Calculated properties

rev-vdW-DF2 predicts that the band of the C-F stretch of CF bonded to C and two F (one mode per cell) at the reacting site after the step OH* + CF3COOH → O2CCF3* + H2O on (1̄11) facet of monoclinic HfO₂ hydroxylated to 2.3 terminal and 2.3 bridging OH sites per nm² (1.3 nm² cell) (remark: the product may have lower forms) has an average length of the bonds undergoing the stretching vibration of 1.348 Å.
rev-vdW-DF2 gives the band of the O-H stretch of OH bonded to two Zn (one mode per cell) at the reacting site before the step O-H* + Si(OEt)4 → O-Si(OEt)3* + EtOH on amorphous InGaZnO4 with 6.9 OH per nm² (1.2 nm² cell) (remark: one small patch, and a learned potential made the glass) an average length of the bonds undergoing the stretching vibration of 0.972 Å.
r2SCAN+rVV10 predicts that the band of the symmetric Mo-N stretch of N bonded to C and three Mo (mixed with the motion of the slab's own bonds; one mode per cell) at the reacting site after the step NMe2* → NMe* + CH3* (earlier: NMe2 is adsorbed alone) on bare Mo(110) (1.1 nm² cell) (remark: the product may have lower forms) has an average length of the bonds undergoing the stretching vibration of 2.103 Å, a Cartesian spring constant between the bonded atoms along the internuclear axis of 6.9 eV/Å² and a fraction of the band's vibrational character from the assigned motion of 42 %.
r2SCAN+rVV10 gives the band of the Ge-B stretch of BH2 bonded to two Ge (the lower in wavenumber of 2 such; one mode per cell) at the reacting site after the step BH3(g) + H* → BH2* + H2(g) (at a surface Ge atom next to Ge) on hydrogen-covered 2×1 silicon (001) surface (2.4 nm² cell) (remark: the product may have lower forms) an average length of the bonds undergoing the stretching vibration of 2.196 Å and a Cartesian spring constant between the bonded atoms along the internuclear axis of 3.4 eV/Å².